Computed values

| crystal | space group | system | functional | remark | result |
|---|---|---|---|---|---|
| Si(100)-(2×1) with the dangling bond of every dimer atom saturated by one H | - | V atom (in C6H14O3V; bonded to 3 O, and to Si of the surface) of the adsorbed product of the step Si-H* + VO(OiPr)3 → Si-VO(OiPr)2* + iPrOH, coverage 0.85 per nm² | HSE06 ΔSCF on r²SCAN+rVV10 geometries | its lab check passed, but had no case like this; its calibration, in a metal, may not carry over; the product may have lower forms; less sure, as electrons probably drifted into a level that the hole pulls down; less sure for a transition metal in a compound | core-level V 2p3/2 binding energy (from the vacuum level of the adsorbate-free surface, calibrated to one measured line) 520.11 eV |
| am-In<sub>2</sub>O<sub>3</sub> | - | O atom (bonded to 4 In at 2.15 to 2.33 Å), defect-free, quenched sample 5 | r2SCAN meta-GGA | such values missed their lab check; a learned potential made the glass | quadrupole coupling C_Q of ¹⁷O -2.00 MHz; field-gradient asymmetry η 0.78 |
| hafnium nitride (HfN) | Fm-3m | P hopping between interstitial positions, at rest P takes a site of N and pushes that atom out | r²SCAN+rVV10 + harmonic transition-state theory on rescaled r²SCAN geometries and vibrations | not checked against measurements; the small cell strains the interstitial, raising its energy; the small cell strains the saddle, raising its energy; most of the impurity would be trapped at vacancies, so a measured diffusivity would be lower | log10 of the diffusivity in m²/s (100 °C) -50.1; log10 of the diffusivity in m²/s (400 °C) -30.6; log10 of the diffusivity in m²/s (800 °C) -21.6; activation energy of diffusion (Arrhenius slope at 400 °C) 3.24 eV; log10 of the diffusion prefactor D0 in m²/s (400 °C) -6.4 |
| amorphous mixed oxide of indium, gallium and zinc in the atomic proportions 2:1:1 | - | Zn atom (bonded to 4 O; 3.95 Å from the defect) at an O vacancy with one H 3.7 Å away (charge -1; as H on metal; the missing O was bonded to 1 In, 1 Ga and 1 Zn; the metals nearest to the vacant site are In at 2.2 Å, In at 2.6 Å, Ga at 3.3 Å, Zn at 3.6 Å and Ga at 3.8 Å) | r2SCAN meta-GGA | such values missed their lab check; a learned potential made the glass; it may ionize in a larger cell; metals trap two of the electrons, and in HSE06 such forms are almost never as stable as charge +1; includes a lasting rearrangement of the glass | quadrupole coupling C_Q of ⁶⁷Zn 28.5 MHz; field-gradient asymmetry η 0.23 |
| non-crystalline Ga-Zn oxide of metal composition Ga:Zn = 1:1 | - | Ga atom (bonded to 5 O; 3.04 Å from the defect) at an O vacancy holding two H (charge +2; as one H on metal and a hydroxyl; the missing O was bonded to 1 Ga and 2 Zn; nearest metals Ga at 1.7 Å, Zn at 2.1 Å, Zn at 2.1 Å, Zn at 2.9 Å and Zn at 3.8 Å) | r2SCAN meta-GGA | not checked against measurements; a learned potential made the glass; without the cell's charged background, about 0.2 eV higher per unit of positive charge; with the core hole its sign may differ | initial-state Ga 1s binding-energy shift (relative to its element's mean in the defect-free film) 0.11 eV; initial-state Ga 1s binding-energy shift (relative to the same atom without the defect) 0.20 eV |
| quartz (silica) | P3<sub>2</sub>21 | interstitial Ir, charge 0, spin 1/2, about C1 symmetry, nucleus: O with 2 Si at 1.63 to 2.03 Å and 1 Ir at 1.97 Å, 1.97 Å from the atom with the most spin | HSE06 hybrid DFT | - | isotropic ¹⁷O hyperfine coupling a -5.19 MHz; axial ¹⁷O hyperfine coupling b (A∥ = a + 2b) -6.42 MHz; net spin on the atom (in its Voronoi cell) 0.035 electrons; net s spin on the atom (in its PAW sphere) 0.001 electrons; net p spin on the atom (in its PAW sphere) 0.015 electrons |
| monoclinic zirconia | - | substitutional Tc impurity at the Zr site, net spin 2 μB at charge -3 and 1 μB at charge -4, in a metastable form at charge -3 | DD-r²SCAN | one charge is never the lowest (negative U); the host also self-traps holes; such values missed their lab check | vertical emission energy if radiative (hole capture at charge -4) 3.81 eV |
| an O vacancy holding two H in amorphous InGaZnO4 of low density (4.75 g/cm³) | - | mean over sites | r²SCAN + transition-state theory | a learned potential made the glass; not checked against measurements | log10 of the lowest-barrier hop's rate per second (charge 0, H moves among the metals, at 100 °C) 3.0; log10 of the lowest-barrier hop's rate per second (charge 0, H moves among the metals, at 250 °C) 6.0; log10 of the lowest-barrier hop's rate per second (charge 0, H moves among the metals, at 400 °C) 7.6 |
| C substituting for O close to the interface between amorphous Al<sub>2</sub>O<sub>3</sub> and bixbyite In<sub>2</sub>O<sub>3</sub>(001) | - | 2.5 Å into the bixbyite In2O3 from interface 1 | TASK | one site in one model; a metastable level in HSE06; includes a wider rearrangement of the stack; the same calculation in HSE06 missed its lab check | transition level above valence band of bixbyite In2O3 (+4/+3) 2.63 eV; transition level above valence band of bixbyite In2O3 (+3/+2) 0.45 eV |
| yttrium monosilicide (YSi) | Cmcm | site-exchange disorder, long-range order parameter 0.75, where 1 is ordered and 0 random | DFT (PBEsol) | the lattice partly rebuilt itself on relaxing; a cell changed shape, which a film might not allow | root-mean-square displacement of the atoms from their lattice sites 0.86 Å; largest principal strain against the perfect crystal at equal volume (in any cell, uncertain by up to 2 points) 3.4 % |
| gaseous IrH(C2H4)(acac)(CH3) | - | acac: acetylacetonate | ωB97X-D3(BJ) | - | dipole moment 2.90 D |
| dissociation of adsorbed Ni(CH<sub>2</sub>CHCH<sub>2</sub>)<sub>2</sub> into adsorbed Ni(CH<sub>2</sub>CHCH<sub>2</sub>)(CH<sub>2</sub>CHCH) and H on Ni/Si-terminated NiSi(111) at a preadsorbed Si coverage of 2.6 nm⁻² | - | 1.16 nm² cell | rev-vdW-DF2 | this method missed its lab check on clean surfaces' barriers; the barrier may be too low, as DFT didn't follow the whole path; it binds differently on the clean surface | energy of the transition state less that on the clean surface, both relative to the gas 1.53 eV |
| Al–O bond cleavage by HBr in the aluminum silicate cluster model Al(OH)<sub>2</sub>(H<sub>2</sub>O)-OSi(OH)<sub>3</sub> in aqueous solution | - | 3 further explicit waters, etchant at 1 mol/L, its parts already together, a path on which the metal first binds the new group | ωB97M-V/C-PCM//B3LYP-D4 | this method missed its lab check; the metal has fewer neighbors than in many solids, so may react far more easily than its film; the metal may hold too few waters; ωB97M-V's barriers on metals are below measured ones; forms with a further bridge, which can be much lower, were left out | Gibbs energy barrier at 25 °C (largest rise from the reactants or any minimum reached first) 69.5 kJ/mol; log10 of the Eyring rate per bond in s⁻¹ (25 °C, 1 mol/L of preassociated etchant) 0.6 |
| monoclinic gallium oxide | - | substitutional Fe impurity at the Ga site complexed with a substitutional Zn impurity at the Ga site, charge +1, spin 3/2, on the Ga site with 4 O at a mean 1.84 Å and the Ga site with 6 O at a mean 2.00 Å, about C1 symmetry, nucleus: Fe with 6 O at 1.72 to 2.00 Å, part of the defect and with the most spin | DD-PBE0 on HSE06 geometries | transition-metal guests' couplings missed their lab check; the ground state is unsure; the orbital term is left out, and may be large | isotropic ⁵⁷Fe hyperfine coupling a -14.0 MHz; axial ⁵⁷Fe hyperfine coupling b (A∥ = a + 2b) 1.15 MHz |
| O vacancy plus S close to the interface between amorphous Al<sub>2</sub>O<sub>3</sub> and β-phase Ga<sub>2</sub>O<sub>3</sub>(-201) | - | 1.1 Å into the amorphous Al2O3 from interface 1 | TASK | one site in one model; a metastable level in HSE06; the passivant doesn't stay bonded at the defect; includes a wider rearrangement of the stack; the same calculation in HSE06 missed its lab check | transition level above valence band of β-Ga2O3 (+4/+3) 1.44 eV |
| wurtzite aluminum nitride | - | substitutional Sc impurity at the Al site complexed with an Al-site vacancy, charge 0, spin 3/2, about Cs symmetry, nucleus: Sc with 4 N at 2.00 to 2.11 Å, part of the defect, 4.44 Å from the atom with the most spin | PBEsol on HSE06 geometries | transition-metal guests' couplings missed their lab check | isotropic ⁴⁵Sc hyperfine coupling a -3.83 MHz; axial ⁴⁵Sc hyperfine coupling b (A∥ = a + 2b) 1.50 MHz |
| 4H-silicon carbide | - | substitutional As impurity at the Si site complexed with a substitutional Mg impurity at the Si site, 4H polytype, charge +1, spin 1, on the hexagonal site of Si and the quasi-cubic site of Si, about Cs symmetry, nucleus: Si with 4 C at 1.86 to 1.90 Å, 1.86 Å from the atom with the most spin | HSE06 hybrid DFT | the isotropic part lacks core polarization | principal ²⁹Si hyperfine value (smallest in size) 14.7 MHz; principal ²⁹Si hyperfine value (middle in size) 14.9 MHz; principal ²⁹Si hyperfine value (largest in size) 15.2 MHz |
| protonolysis reaction Ga(CH<sub>3</sub>)<sub>3</sub>(g) + HBr(g) → Ga(CH<sub>3</sub>)<sub>2</sub>Br(g) + CH<sub>4</sub>(g) | - | - | transition-state theory with Eckart tunneling on PBE0-D3(BJ)//ωB97X-D3(BJ) | the same calculation in ωB97M-V missed its lab check on rates | log10 of the rate constant in cm³ molecule⁻¹ s⁻¹ (100 °C, high-pressure limit) -13.5; log10 of the rate constant in cm³ molecule⁻¹ s⁻¹ (200 °C, high-pressure limit) -13.3; log10 of the rate constant in cm³ molecule⁻¹ s⁻¹ (300 °C, high-pressure limit) -13.2; log10 of the rate constant in cm³ molecule⁻¹ s⁻¹ (400 °C, high-pressure limit) -13.1 |
| single interstitial Ir atom in a-Ta<sub>2</sub>O<sub>5</sub> | - | charge 0, mean over cells | r2SCAN meta-GGA | a learned potential made the glass | Bader charge of Ir (at the transition state of migration) 0.29 e; net spin moment (at the transition state of migration) 1 μB; distance from Ir to its nearest atom (at the transition state of migration) 1.95 Å; strain energy of the glass (at the transition state of migration) 2.20 eV |
| Ru(C6H6)(chd) adsorbed on Ru(0001) precovered with 7.5 CO per nm² | - | 1.59 nm² cell, chd: 1,3-cyclohexadiene | r²SCAN+rVV10//rev-vdW-DF2 | the same calculation in rev-vdW-DF2 missed its lab check on clean surfaces | adsorption energy (negative if bound) -2.32 eV; change in adsorption energy from the clean surface (positive if weaker) -0.17 eV |
| Al(CH<sub>3</sub>)<sub>3</sub> adsorbed on the mixed aluminum/scandium-terminated (111) face of Al<sub>3</sub>Sc already covered with 8.6 CH<sub>3</sub> species per square nanometer | - | 1.16 nm² cell | r²SCAN+rVV10//rev-vdW-DF2 | the same calculation in rev-vdW-DF2 missed its lab check on clean surfaces | adsorption energy (negative if bound) -0.64 eV |
| iridium monosilicide (IrSi) | Pnma | He hopping between interstitial positions, on the way He takes a site of Si and pushes that atom out | r²SCAN+rVV10 on rescaled r²SCAN geometries | not checked against measurements; the barrier within one plane is at rougher settings; one hop wasn't confirmed by a DFT saddle, so a barrier may be higher | migration barrier for diffusion within the (001) plane (without zero-point energy) 1.44 eV; migration barrier for diffusion within the (001) plane (with zero-point energy from r2SCAN) 1.40 eV |
| [Cr(C<sub>2</sub>HO<sub>4</sub>)(H<sub>2</sub>O)<sub>4</sub>]²⁺(aq) ⇌ [Cr(C<sub>2</sub>O<sub>4</sub>)(H<sub>2</sub>O)<sub>4</sub>]⁺(aq) + H⁺(aq) | - | ligand, in any protonation state: oxalate | ωB97M-V/SMD//B3LYP-D4 with 12 explicit outer waters | this method missed its lab check; the method's mean absolute error on like measurements is 1.6 log units | pKa at 25 °C -6.6; standard Gibbs energy of reaction at 25 °C -37.7 kJ/mol |
| amorphous mixed oxide of indium, gallium and zinc in the atomic proportions 5:1:3 | - | O atom (neighbours Zn at 2.02 Å (which has 3 O), Zn at 2.04 Å (4 O), In at 2.12 Å (5 O), In at 2.18 Å (5 O); 2.82 Å from the defect) at an O vacancy holding one H (charge +1; as H on metal; the missing O was bonded to 2 In and 2 Zn; nearest metals In at 1.9 Å, Zn at 2.0 Å, Zn at 2.4 Å, In at 2.6 Å and Ga at 3.5 Å) | HSE06 on r²SCAN geometries | such values missed their lab check; a learned potential made the glass | quadrupole coupling C_Q of ¹⁷O 3.96 MHz; field-gradient asymmetry η 0.36 |